Computed values

MoO₃ in R3c
functional: r2SCAN shifted to the HSE06 gap
refractive index perpendicular to the c axis at 589 nm: 2.57
index of refraction for c-polarized light (589 nm): 2.21
observed: MoO3 (Pnma): refractive index = 2.3